DFT results

At the r2SCAN+rVV10 level, the etch step (*O)3Si(OCH3) + HF(g) → (*O)3SiF + CH3OH(g) (HF replacing OCH3) on hydroxylated α-cristobalite SiO$_{2}$(101) (4.9 OH/nm², single silanols) (1.63 nm² slab model) (remark: charges from the smooth valence density) shows a net Bader charge on the Si atom involved in the reaction at the transition state of 3.24 e, a net Bader charge on the O atom involved in the reaction at the transition state of -1.36 e, a net Bader charge on the F atom involved in the reaction at the transition state of -0.82 e and a net Bader charge on the H atom involved in the reaction at the transition state of 0.72 e.